crystal  case  theory  remark  ²⁷Al Fermi contact coupling A_iso [MHz]  ²⁷Al dipolar hyperfine coupling b (A_∥ = a_iso + 2b) [MHz]
wurtzite AlN  Pt_Al, charge 0, spin 3/2, about C3v symmetry, nucleus: Al with 4 N at 1.88 to 1.89 Å, 3.14 Å from the atom with the most spin, mean of 3 alike  DD-PBE0 on HSE06 geometries  the isotropic part lacks core polarization  0.12  0.48
α-Al2O3  (C_O + Mg_Al) complex, charge 0, spin 1/2, about C1 symmetry, nucleus: Al with 5 O at 1.85 to 1.98 Å and 1 C at 2.05 Å, 2.05 Å from the atom with the most spin  DD-PBE0 on HSE06 geometries  the isotropic part lacks core polarization  48.8  7.40